Compound & Symmetry & System & Functional & Remark & Specific surface energy [J/m²] \\
\hline
ScTi4Co3Pd12 & No. 160 & (10-11) facet & GGA-PBEsol & - & 2.13 \\
D022 TaPt3 & No. 139 & (116) facet & r²SCAN & - & 2.35 \\
Zr4CoPd4Pb4 & No. 111 & (001) facet & r²SCAN & - & 1.36 \\
ScCr2W2O3F9 & No. 155 & (10-11) facet & r²SCAN+U & may be polar & 0.92 \\